Calculated properties

compound  space group  case  lab value  theory  remark  result
SnGe2  #139  -  -  DFT-PBE  -  mean density of states in a window of roughly ±0.2 eV centred on EF 0.539 states/eV per atom; ⟨vF⟩ 11.58 10⁵ m/s; ΔE (vs. P3m1 phase) 190.0 meV per atom
MgCr6Al2GaAs3  P-6m2  -  -  DFT-PBE  -  V/N 14.1 Å^3/atom
rock-salt zinc telluride  #225  -  -  DFT-PBE  -  mean density of states in a window of roughly ±0.2 eV centred on EF 0.493 states/eV per atom; ⟨vF⟩ 6.653 10⁵ m/s
W3MoO12  P4/mmm  at 3 GPa  -  DFT (LDA)  -  cell parameter a 7.542 Å; length of lattice vector c 3.771 Å; crystal density 6.498 g cm⁻³; average nearest-neighbor distance ⟨dNN⟩ 1.884 Å; shortest Mo nearest-neighbour distance 1.879 Å; longest Mo–X distance (X = first-shell neighbor) 1.886 Å
Ca3Pb  #221  +2% biaxial strain in the (110) plane, other dimensions held  -  WC  doubtful: the average over energy may be far from the value at the Fermi level itself, and can even change the other way  mean density of states in a window of roughly ±0.2 eV centred on EF 0.792 states/eV per atom; ⟨vF⟩ 1.672 10⁵ m/s
La2NiSiO6  P4/mmm  at 6 GPa  -  DFT-PBEsol  -  V/N 10.5 Å^3/atom
HfSn3O8  #166  -  -  DFT-PBE  -  calculated lowest direct bandgap 1.967 eV
Na3PO4 (trisodium phosphate)  #121  -  -  DFT-PBE  -  conduction-band effective mass 0.50 m_e
TiNbO4  #65  -  -  revPBE  -  mean density of states in a window of roughly ±0.2 eV centred on EF 0.568 states/eV per atom
β-silicon nitride  #176  at 15 GPa  Si3N4 (c (cubic), Fd-3m) at ambient pressure: band gap 4.8 eV  HSE06@PBE  -  calculated lowest direct bandgap 6.258 eV
Ta2O5 (tantalum pentoxide)  #25  +3.6% biaxial strain in the (001) plane, other dimensions held  -  PW91  -  conduction-band effective mass 0.56 m_e
LiAgCSe3  #9  -  -  DFT-HSE06  -  calculated lowest direct bandgap 2.090 eV
4H-zinc sulfide  #186  -1.5% biaxial strain in the (0001) plane  -  PET-OMat-S (machine-learned potential)  -  strain energy 4.283 meV per atom; mean biaxial stress (tension positive) -2.268 GPa
TiPbCSn  Pmm2  -  -  DFT-PBEsol  -  ΔEf 0.90 eV per atom
GeSi11  #25  +3% uniaxial strain along [010]  -  DFT-r2SCAN  -  V/N 20.8 Å^3/atom
Au3Zn  #166  -  -  MS2  -  mean density of states in a window of roughly ±0.2 eV centred on EF 0.281 states/eV per atom; ⟨vF⟩ 10.51 10⁵ m/s
CdZnS2  P-4m2  P222 order  -  MACE-MPA-0 (machine-learned potential)  -  V/N 23.0 Å^3/atom
SrCu2O2  #141  +1% biaxial strain in the (110) plane  -  PET-OMat-S (machine-learned potential)  -  strain energy 1.194 meV per atom; mean biaxial stress (tension positive) 1.255 GPa
FeNiB  #69  -1% biaxial strain in the (010) plane  -  optB88-vdW  -  net spin moment 0.58 μB per atom
ScIn3O6  #146  -  -  WC  -  conduction-band effective mass 0.25 m_e
YScTa2O8  #3  -  -  DFT-PBE  -  calculated E_gap 4.10 eV
CuO2 (copper peroxide)  #227  +2% biaxial strain in the (001) plane  -  DFT-PBE  -  crystal density 4.424 g cm⁻³; average nearest-neighbor distance ⟨dNN⟩ 1.913 Å; shortest Cu nearest-neighbour distance 1.913 Å; longest Cu–X distance (X = first-shell neighbor) 1.969 Å; out-of-plane strain normal to (001) -2.744 %
Co3PbN  Pm-3m  -  -  PET-OMat-S (machine-learned potential)  -  ΔEf 0.19 eV per atom
Pb6SSe3Te2  #6  -  -  mBJ  doubtful  orientationally averaged effective hole mass (harmonic average) 0.140 m_e
Cd5ZnS6  R3  -3% biaxial strain in the (0001) plane  -  Stillinger-Weber (force field)  -  strain energy 18.96 meV per atom; mean biaxial stress (tension positive) -4.441 GPa
Tl2Ga2SeTe3  #42  -  -  DFT-HSE06  -  calculated E_gap 0.74 eV
ZrNb3Al2C2  #156  -  -  DFT-PBEsol  -  mean density of states in a window of roughly ±0.2 eV centred on EF 0.390 states/eV per atom
Ge3SiO8  C2/m  -1% uniaxial strain along [001]  -  HSE06@PBE  -  calculated E_gap 4.33 eV
ZnSe (zinc selenide)  -  -2.25% biaxial strain in the (110) plane  unstrained ZnSe (F-43m): band gap 2.58 eV (298 K)  GW (G0W0 from PBE)  -  calculated lowest direct bandgap 2.362 eV
Ge2Si9C  #156  +1.6% biaxial strain in the (0001) plane  -  GFN1-xTB (tight binding)  -  V/N 21.2 Å^3/atom
hP12-tungsten diboride  #194  -  -  r2SCAN+rVV10  -  mean density of states in a window of roughly ±0.4 eV centred on EF 0.256 states/eV per atom; polycrystalline shear modulus in the Voigt-Reuss-Hill approximation 237.4 GPa; aggregate Young's modulus Y (VRH) 577.9 GPa; elastic stiffness constant C11 621.9 GPa; elastic stiffness constant C12 155.1 GPa; elastic stiffness constant C13 202.8 GPa
Mn5FeGa2O12  #8  -  -  DFT-r2SCAN  -  net spin moment 1.15 μB per atom